Task: estimate the RPBE//rev-vdW-DF2 result for CF2O* → CF2* + O* on Ru(0001).
Answer: activation energy (Ea) relative to the adsorbed reactant state 0.73 eV and transition-state level on the energy profile, with the gas-phase reactant as zero 0.73 eV

Q: What does r2SCAN+rVV10//rev-vdW-DF2 give for the reaction CH3C(CH3)N* → CH3C(CH2)N* + H* on Mo(111) (remark: the same calculation in rev-vdW-DF2 missed its lab check)?
A: The activation energy (Ea) relative to the adsorbed reactant state is 0.47 eV.

Q: What does rev-vdW-DF2 give for decomposition of adsorbed CCHCCHCO to adsorbed CHCCHC and adsorbed CO on the Rh(111) surface (remark: this method missed its lab check)?
A: The activation energy (Ea) relative to the adsorbed reactant state is 0.84 eV.